DFT results

Compound & Space group & Case & Method & Remark & Result \\
\hline
amorphous indium gallium zinc oxide with an atomic ratio of In:Ga:Zn = 1:1:4 & - & O atom (bonded to 1 Ga and 3 Zn at 1.87 to 2.06 Å), undefected host, quenched structure no. 2 & DFT (r2SCAN) & such values missed their lab check; a learned potential made the glass & quadrupole coupling C_Q of ¹⁷O -2.78 MHz; field-gradient asymmetry η 0.50 \\
[Ce(C₃H₂O₄)(H₂O)₈]⁺ in aqueous solution & - & tricapped trigonal prismatic, doublet, ligand bound by 1 carboxyl O; ligand, in any protonation state: malonate & ωB97M-V/SMD//B3LYP-D4 with no outer waters & - & intrinsic atomic orbital charge on Ce 1.46 e; intrinsic atomic orbital charge on the malonate ligand -1.48 e; mean intrinsic atomic orbital charge per water ligand 0.13 e; intrinsic atomic orbital charge on the most positive H 0.427 e; spin population on Ce 1.01 \\
iridium monosilicide (IrSi) & Pnma & iridium-on-silicon-site plus silicon monovacancy pair & DFT (r2SCAN) & not checked against measurements; the perfect crystal would probably distort at 0 K; the crystal distorts easily, so it may depend on the cell; may not be converged with the cell's size & binding energy (positive if they attract) (Si vacancy and Ir on Si's site) 0.55 eV \\
zinc-blende GeSi & - & mercury-on-silicon substitution, chemically ordered alloy, total spin moment of 3 μ_B in the +1 charge state and 2 μ_B in the 0 charge state & HISS & the spin is unsure; such values missed their lab check & vertical emission energy if radiative (electron capture at charge +1) 1.04 eV; vertical photoionization energy (electron release from charge 0) 1.32 eV; vertical photoionization energy (hole release from charge +1) 0.31 eV \\
regular Si-O bond near the interface of Al2O3 on Si(001) & - & 0.0 Å into the Si from interface 1, the upper (001) face of Si against Al2O3, total charge 0, reaction: Si-O + H2 → Si-H + H-O & RPBE + transition-state theory with a kT/h prefactor & one path at one site in one model; not checked against measurements & log10 of the zero-point-corrected forward rate per second (at 125 °C) -16.5; log10 of the zero-point-corrected forward rate per second (at 400 °C) -4.3; log10 of the zero-point-corrected reverse rate per second (at 125 °C) 8.9; log10 of the zero-point-corrected reverse rate per second (at 400 °C) 10.8 \\
methyl-terminated amorphous SiO₂ with residual OH (2.8 Si-CH₃ and 1.4 OH per nm²), a model of SiOCH & - & reaction O-H* + Ru(PhEt)(Et-chd) → O-Ru(PhEt)(Et-chd·H)* (Ru(PhEt)(Et-chd) = (1-ethyl-1,4-cyclohexadiene)(ethylbenzene)ruthenium) at a full inhibitor layer of acetic acid (bound by AcOH + OH* → C2H3O2* + H2O; 0.7 per nm²), surface cell area 1.45 nm² & r2SCAN+rVV10 & not checked against measurements; one patch of a glass that a learned potential made; the slab may have a lower form & transition-state energy (relative to the separated reactants) 1.11 eV; shift of the transition-state energy by the inhibitor (inhibited less uninhibited surface, each at its best site) 0.62 eV; reaction energy (from the separated reactants to the adsorbed products) 0.13 eV \\
low-density amorphous structure of InGaZnO₄ at 4.75 grams per cubic centimetre & - & O atom (neighbours Ga at 1.99 Å (which has 5 O), In at 2.01 Å (4 O), Zn at 2.02 Å (4 O); 2.78 Å from the defect) at interstitial H (charge -1; as H on metal; nearest metals Zn at 1.6 Å, In at 2.5 Å, Zn at 2.7 Å, Zn at 3.0 Å and In at 3.1 Å) & LAK on r2SCAN geometries & such values missed their lab check; a learned potential made the glass; usually not the lowest form at this charge; includes a lasting rearrangement of the glass & quadrupole coupling C_Q of ¹⁷O -3.25 MHz; field-gradient asymmetry η 0.82 \\
an interstitial O2 molecule in amorphous In-Zn oxide (In:Zn = 1:1) & - & at a site beside a void where it rests at charge 0 as a triplet O2 molecule, with O bonded to no metal, and O bonded to no metal, Fermi level at the conduction band minimum, against O2 gas & DD-PBE0 & a learned potential made the glass; not checked against measurements, and a related check on crystals missed; without dispersion; one site in one model & formation energy (charge 0) 2.63 eV; formation energy (charge -1) 0.26 eV; formation energy (charge -2) 0.01 eV \\
interstitial O in a stack of amorphous HfO2 between TiN(111) electrodes with 5.2 more O per nm² & - & 1.3 Å from the electrode's outer plane at interface 2, 8.6×10¹³ per cm² & DFT-PBEsol & one site in one model; the defect moves or rebonds away from this site; includes a wider rearrangement of the stack; not checked against measurements & formation energy at the electrode's Fermi level (against O2 molecules) -6.67 eV \\
an isolated pair of neutral Zn and Tc atoms & - & lowest electronic state found, classical scattering by the repulsive part of the potential, Tc striking Zn at rest, by laboratory energy & scalar-relativistic r2SCAN & not checked against measurements & nuclear stopping cross section (at 250 eV) 494 eV Å²; nuclear stopping cross section (at 749 eV) 921 eV Å²; nuclear stopping cross section (at 2498 eV) 1690 eV Å²; nuclear stopping cross section (at 7493 eV) 2770 eV Å² \\
reactant complex of the gas-phase reaction HfCp2Cl2 + Si(OH)(NH2)3 → Hf(OSi(NH2)3)Cp2Cl + HCl & - & singlet; second reactant: a molecular model of a silanol on nitride; surface modeled: silicon nitride & ωB97X-D3(BJ) & - & entropy at 298 K and 1 bar relative to the separated reactants -182.0 J/(mol K); total Hirshfeld charge on the first reactant's atoms 0.01 e \\
antipolar o-HfO₂ (Pbca) & - & in-plane lattice fixed to the polar phase's (001) plane at -1% biaxial strain, most stable orientation of this phase & DFT-PBEsol & not checked against measurements & energy relative to the polar Pca21 film -22.3 meV per formula unit \\
wurtzite gallium(III) nitride & - & gallium monovacancy adjacent to a tin-on-gallium substitution, charge -1, spin 1/2, about C1 symmetry, nucleus: Sn with 4 N at 1.96 to 2.11 Å, part of the defect, 4.63 Å from the atom with the most spin & r2SCAN on HSE06 geometries & the isotropic part lacks core polarization & isotropic ¹¹⁹Sn hyperfine coupling a 11.8 MHz; axial ¹¹⁹Sn hyperfine coupling b (A∥ = a + 2b) -0.47 MHz \\
Cu₂O(100) slab with 5.6 bridge-bonded OH per nm² (native Cu oxide model) & - & reaction O-H* + MoCl5 → O-MoCl4* + HCl at a full inhibitor layer of butylphosphonic acid (bound by BuPO3H2 + OH* → PC4H10O3* + H2O; 5.6 per nm²), less one molecule per cell,, surface cell area 1.43 nm² & rev-vdW-DF2//r2SCAN+rVV10 & not checked against measurements; a higher saddle may lie on the way; a surface atom is drawn up, over an unknown barrier; an unconfirmed saddle; its electronic state is in doubt; the adsorbed precursor is ionized, so this holds only at about one per cell; the reference layer relaxed to a lower form & activation barrier (from the adsorbed state) 1.29 eV \\
an extra Al atom in amorphous Ga2O3 & - & charge +3, mean over cells' lowest sites & DFT (r2SCAN) & this method missed its lab check; a learned potential made the glass & distance from Al to its nearest atom 1.77 Å \\
aqueous conversion of [Ti(H2O)7]⁴⁺ (capped trigonal prismatic, singlet) to [Ti(H2O)8]⁴⁺ (square antiprismatic, singlet) & - & reaction balanced with liquid water & PBE0-D3(BJ)/SMD//B3LYP-D4 with no outer waters & not checked against measurements & standard Gibbs energy change at 25 °C 11.6 kJ/mol \\
a-TiO₂ with a surface OH coverage of 4.1 per nm² & - & HfCl4 adsorbed on a full inhibitor layer of butanethiol (bound by BuSH + OH* → C4H9S* + H2O; 2.7 per nm²), surface cell area 1.46 nm² & HSE06-D3(BJ)//r2SCAN+rVV10 & not checked against measurements; one patch of a glass that a learned potential made & molecular adsorption energy (negative if bound) -2.26 eV \\
surface step cyclo[CH(SiI)CHCHCHCH]* → (Cp)* + SiI* on the Si-terminated C54-TiSi₂(111) surface & - & - & harmonic transition-state theory on rev-vdW-DF2 & this method missed its lab check on barriers & log10 of the forward rate constant in s⁻¹ (200 °C) 5.7; log10 of the forward rate constant in s⁻¹ (300 °C) 7.0; log10 of the forward rate constant in s⁻¹ (400 °C) 7.8 \\
bare, unpassivated (101̄0) AlN & - & surface Al atom (bonded to 3 N, and to N of the adsorbate; 0.1 Å above the adsorbate-free surface's top heavy atom) beside the adsorbed product of the step SiMe3(NMe2) → SiMe3* + NMe2*, surface coverage 1.08 nm⁻² & PBEsol ΔSCF on r2SCAN+rVV10 geometries & its lab check passed, but had no case like this; the product may have lower forms & core-level Al 2p3/2 binding-energy shift (relative to the substrate's own line) 0.31 eV \\
Hf₀.₅Zr₀.₅O₂ in the polar orthorhombic Pca2_1 structure with Al replacing 6.25% and Ge replacing 3.12% of the cations, charge-balanced by vacancies on 1.56% of the O sites & - & no applied stress, one SQS realization with cell contents Zr₁₅Hf₁₄Al₂GeO₆₃ & DFT (r2SCAN) & - & mean static permittivity (at fixed strain) 27.7; static permittivity along the long axis a (at fixed strain) 19.9; static permittivity along b (at fixed strain) 28.1; static permittivity along the polar axis c (at fixed strain) 35.1 \\
gas-phase reaction MoOCl4 → MoOCl3 + Cl & - & - & PBE0-D3(BJ) & - & Mo-Cl distance to the leaving ligand in the reactant 2.279 Å; total Wiberg-Mayer bond order to the leaving ligand 0.87; relaxed force constant of the bond that breaks 211 N/m; Bader charge on the leaving ligand in the reactant -0.44 e; electronic dissociation energy to unrelaxed fragments 283 kJ/mol \\
bare TiN(100) & - & surface Ti atom (bonded to 5 N, and to O of the adsorbate; 0.1 Å below the adsorbate-free surface's top heavy atom) beside intact adsorbed MeOH, coverage 0.86 per nm² & RPBE ΔSCF on r2SCAN+rVV10 geometries & its lab check passed, but had no case like this & core-level Ti 2p3/2 binding-energy shift (relative to the substrate's own line) 0.12 eV \\
bare tungsten(110) & - & (cyclopentadienyl)tris(dimethylamido)hafnium adsorbed on a full inhibitor layer of butylamine (bound by BuNH2 → C4H10N* + ½ H2; 6.1 per nm²), less one molecule per cell,, cell footprint 1.48 nm², gas pressure set to 10 Pa & transition-state theory on optB88-vdW//r2SCAN+rVV10 & not checked against measurements; with estimated vibrations & log10 of the equilibrium fractional coverage by the intact molecule, ignoring reactions (250 °C) -6.9 \\
Cu₂Si₂Y & I4/mmm & - & TASK & not checked against measurements & ballistic conductance per area (across the (001) plane) 0.457 ×10¹⁵ S/m²; ballistic conductance per area (across the (100) plane) 0.447 ×10¹⁵ S/m²; ballistic conductance per area (across the (110) plane) 0.418 ×10¹⁵ S/m²; ballistic conductance per area (across the (101) plane) 0.452 ×10¹⁵ S/m²; ballistic conductance per area (across the (111) plane) 0.427 ×10¹⁵ S/m²; ballistic conductance per area (mean over all planes) 0.451 ×10¹⁵ S/m² \\
zinc-blende GaAs & F-43m & Li on Ga's site, in its lowest form at each charge & DD-r2SCAN & - & isotropic principal value of the elastic dipole (positive if it expands the crystal) (charge -2, Fermi level at the valence band top) 0.1 eV \\
anatase TiO2 with 1 Hf for Ti in 8 formula units & - & (101) film at -2% biaxial strain, space group Cm, the ideal anatase cell's axes, single domain at 0 K and fixed strain & DFT (LDA) & the same calculation in r2SCAN+rVV10 missed its lab check; r2SCAN+rVV10 missed a lab check of how strain shifts anatase's soft mode & polarization induced by 1 MV/cm (normal to the film, in the softer sense) 5.68 μC/cm²; energy density stored at 1 MV/cm (normal to the film, in the softer sense) 2.88 J/cm³ \\
gaseous Ta(OEt)3⁻ & - & doublet, anion of: triethoxotantalum & ωB97X-D3(BJ) & the ion is at best metastable & zero-point energy 5.687 eV \\
hafnium zirconate (HfZrO₄) & Pc & gallium-on-hafnium substitution, polar orthorhombic phase, Hf and Zr in alternate (001) planes, charge +1, spin 1, about C1 symmetry, nucleus: O with 1 Ga at 2.01 Å, 1 Zr at 2.35 Å and 1 Hf at 2.47 Å, with the most spin & hybrid DFT (HSE06) & a lower, rearranged state exists & net p spin on the atom (in its PAW sphere) 0.716 electrons \\
gaseous Al(NH3)⁻ & - & triplet, in loosely held pieces, anion of: amminealuminium & ωB97X-D3(BJ) & - & Hirshfeld charge on the Al atom -0.94 e; Hirshfeld spin population on the Al atom 1.91 \\
neutral Se atom interacting with a neutral Kr atom in vacuum & - & different orbitals for different spins, lowest state found & scalar-relativistic r2SCAN & - & net number of unpaired spins (0.7 Å apart) 0.00; net number of unpaired spins (0.8 Å apart) 0.00; net number of unpaired spins (0.9 Å apart) 0.00; net number of unpaired spins (1 Å apart) 0.00; net number of unpaired spins (1.1 Å apart) 0.00; net number of unpaired spins (1.2 Å apart) 0.00 \\
superlattice built from repeated rutile TiO₂/ZrO₂ (110) bilayers & - & 2 + 2 cation planes per period, cell relaxed to zero stress, P1̄ & r2SCAN+rVV10 & not checked against measurements & share of O in the valence band edge 1; share of Ti in the conduction band edge 0.91; share of O in the conduction band edge 0.07 \\
neutral Co atom interacting with a neutral Tl atom in vacuum & - & collision: head-on, energy: CM frame, electronic state: lowest found & scalar-relativistic CCSD(T) & not checked against measurements & distance of closest approach (at 300 eV) 0.892 Å \\